Calculated properties

We ran rev-vdW-DF2//r²SCAN+rVV10 on HfCl4 adsorbed on a full inhibitor layer of methanesulfonic acid (bound by MeSO3H + NH2* → CH3SO3* + NH3; 3.4 per nm²) on a-Si$_{3}$N$_{4}$ with an areal density of 4.3 per nm² for NH$_{2}$ and 4.3 per nm² for NH (surface cell area 1.16 nm²) (remark: not checked against measurements; one patch of a glass that a learned potential made; the slab has a lower form) and found that its molecular adsorption energy (negative if bound) is -1.10 eV.
We ran HSE06-D3(BJ)//r²SCAN+rVV10 on pentakis(dimethylamido)tantalum adsorbed on a full inhibitor layer of acetic acid (bound by AcOH + OH* → C2H3O2* + H2O; 0.7 per nm²) on SiOCH model surface of methylated a-SiO$_{2}$ (2.8 Si-CH$_{3}$/nm², 1.4 OH/nm²) (surface cell area 1.45 nm²) (remark: not checked against measurements; one patch of a glass that a learned potential made; the slab may have a lower form) and found that its molecular adsorption energy (negative if bound) is -0.77 eV.
We ran rev-vdW-DF2//r²SCAN+rVV10 on (cyclopentadienyl)tris(dimethylamido)hafnium adsorbed on a full inhibitor layer of trimethoxy(propyl)silane (bound by Si(nPr)(OMe)3 → SiC5H13O2* + CH2O* + ½ H2; 2.0 per nm²), less one molecule per cell, on bare tungsten(110) (surface cell area 1.48 nm²) (remark: not checked against measurements; the reference layer relaxed to a lower form) and found that its molecular adsorption energy (negative if bound) is -1.55 eV.
We ran rev-vdW-DF2//r²SCAN+rVV10 on bis(2,4-dimethylpentadienyl)ruthenium adsorbed on a full inhibitor layer of bis(dimethylamino)dimethylsilane (bound by SiMe2(NMe2)2 → SiC6H17N2* + ½ H2; 1.9 per nm²) on bare ruthenium(0001) (surface cell area 1.57 nm²) (remark: not checked against measurements) and found that its molecular adsorption energy (negative if bound) is -0.65 eV.
When tricarbonyl(cycloheptatriene)molybdenum adsorbed on a full inhibitor layer of (dimethylamino)trimethylsilane (bound by SiMe3(NMe2) + H* → SiC3H9* + C2H7N; 2.7 per nm²) on amorphous Al2O3 with 7.2 OH per nm² (1.11 nm² cell) is calculated with rev-vdW-DF2//r²SCAN+rVV10 (remark: not checked against measurements; one patch of a glass that a learned potential made; the slab has a lower form), the molecular adsorption energy (negative if bound) is -0.71 eV.